When C2 N3 Nb4 Ta1 (No. 187) is calculated with PBEsol, the intrinsic resistivity at 300 K is 28.2 uOhm cm.
When Cu2 Ni1 Pt1 (No. 119) is calculated with PBEsol, the intrinsic resistivity at 300 K is 10.1 uOhm cm.
When Ba1 Cu3 (No. 166) is calculated with r²SCAN, the intrinsic resistivity at 300 K is 21.0 uOhm cm.
We ran PBEsol on Cu1 Te1 Y2 (No. 160) and found that its intrinsic resistivity at 300 K is 90.3 uOhm cm.
We ran PBEsol on NiAl5 (C2/m) and found that its intrinsic resistivity at 300 K is 8.2 uOhm cm.
When Sc6AlSn (P4/mmm) is calculated with r²SCAN, the intrinsic resistivity at 300 K is 98.7 uOhm cm.
When Ba2IrCu (R3m) is calculated with r²SCAN (remark: doubtful), the intrinsic resistivity at 300 K is 21.8 uOhm cm.
We ran r²SCAN on B1 Hf1 S1 Ti1 (No. 164) and found that its intrinsic resistivity at 300 K is 28.3 uOhm cm.
We ran PBEsol on Nb1 O4 W1 (No. 113) and found that its intrinsic resistivity at 300 K is 79.7 uOhm cm.
When LaHfNi2Ge2 (P-3m1) (on the lattice of LaTiNi2Ge2) is calculated with r²SCAN, the intrinsic resistivity at 300 K is 41.5 uOhm cm.
When Hf1 In1 Ti1 Zn1 (No. 99) is calculated with r²SCAN, the intrinsic resistivity at 300 K is 49.1 uOhm cm.
We ran PBEsol on Mo1 Si8 W3 (No. 123) and found that its intrinsic resistivity at 300 K is 12.7 uOhm cm.